- Ba2Si5N8 in Pmn21: DFT-r2SCAN formation energy -1.37 eV atom⁻¹
- CoIr2Be in P4/mmm: DFT-r2SCAN formation energy -0.24 eV atom⁻¹
- HgGa6GeAs8 in F-43m: DFT-r2SCAN formation energy -0.29 eV atom⁻¹
- NiZrWN4 in Cmcm: DFT-r2SCAN formation energy -0.65 eV atom⁻¹
- Ta2VN5 in P63/mmc: DFT-r2SCAN formation energy -0.88 eV atom⁻¹
- MoCoPt2 in C2/m: DFT-r2SCAN formation energy -0.27 eV atom⁻¹
- MnTi25O52 in I-4: r2SCAN+U formation energy -3.24 eV atom⁻¹
- LaY2AlO6 in Cmc21: DFT-r2SCAN formation energy -3.69 eV atom⁻¹
- Li3Nd3Sb4 in I-43d: r2SCAN+rVV10 formation energy -0.95 eV atom⁻¹
- B-tantala in C2/c: r2SCAN+rVV10 formation energy -3.13 eV atom⁻¹ [observed: Ta2O5 (β): formation enthalpy = -489 kcal/mol (powder, 298.15 K, combustion bomb calorimetry)]
- LiFe5O4F8 in Cmmm: r2SCAN+U formation energy -2.34 eV atom⁻¹
- Ni7IrTa4Te8 in Cm: DFT-r2SCAN formation energy -0.39 eV atom⁻¹
- Mg2ZnO3 in R3m: DFT-r2SCAN formation energy -2.45 eV atom⁻¹
- AgMo(PO4)F2 in P-1: r2SCAN+rVV10 formation energy -2.06 eV atom⁻¹
- MgGa2GeN4 in R3m: DFT-r2SCAN formation energy -0.54 eV atom⁻¹
- La3AlO in Pm-3m: r2SCAN+rVV10 formation energy -1.49 eV atom⁻¹